Computed values

Calculations on the reaction MoO2Cl2 → MoOCl2* + O* at a full inhibitor layer of butanethiol (bound by BuSH → C4H9S* + ½ H2; 6.1 per nm²) on bare tungsten(110) (1.48 nm² cell) with optB88-vdW//r²SCAN+rVV10 (remark: not checked against measurements; the inhibitors move aside, over an unknown barrier; the top may be a constrained point on the way into the layer) yield an apparent activation energy relative to the separated reactants of 2.10 eV and a change in transition-state energy on inhibition, inhibited minus uninhibited, most favourable site on each surface of 6.39 eV.